LDA run on (110) ScAuAgGa surface (F4̄3m), 9.2 Å slab finished: calculated band gap = 0.00 eV
HSE06 run on Al₃In₂NAs₃Sb (Cm) finished: calculated band gap = 0.00 eV
r²SCAN run on In₃Se₂ (C2/m) finished: calculated band gap = 0.00 eV
HSE06 run on Sc₂Se₃ (Fddd) finished: calculated band gap = 1.48 eV [experimental value: band gap = 2.13 eV]
r2SCAN+SOC run on (0001) Ta₃W surface (R3̄m), 3.8 Å slab finished: calculated band gap = 0.00 eV
r²SCAN run on Ta5W (P4/mmm), (101) surface, 12.4 Å film finished: calculated band gap = 0.00 eV
HSE06 run on SrAuBi (P6₃mc) finished: calculated band gap = 0.00 eV
SG4 run on NaLi2AgI4 (I-42m) finished: calculated band gap = 3.17 eV